DFT results

- dried amorphous SiO2, with strained, exposed Si and 1.4 free OH per nm², reaction MoCl5 → MoCl4* + Cl* at a full inhibitor layer of aniline (bound by aniline → C6H6N* + H*; 1.4 per nm²), 1.45 nm² cell: r2SCAN+rVV10 (remark: one patch of a glass that a learned potential made; the slab has a lower form) reacting Mo-O distance at the transition state 2.02 Å, reacting Cl-Si distance at the transition state 2.25 Å, reacting Mo-Cl distance at the transition state 2.57 Å, reacting O-Si distance at the transition state 2.25 Å
- amorphous InGaZnO4 with a low mass density of 5.24 g cm⁻³, no defects: DFT (r2SCAN) (remark: such values missed their lab check, which had only other elements; a learned potential made the glass) mean size of the quadrupole coupling C_Q of ¹¹⁵In (mean over 8 quenched samples) 217 MHz, mean size of the quadrupole coupling C_Q of ¹¹⁵In (lowest of 8 quenched samples) 206 MHz, mean size of the quadrupole coupling C_Q of ¹¹⁵In (highest of 8 quenched samples) 226 MHz, scatter (1σ) of the mean size of the quadrupole coupling C_Q of ¹¹⁵In (over 8 quenched samples) 7 MHz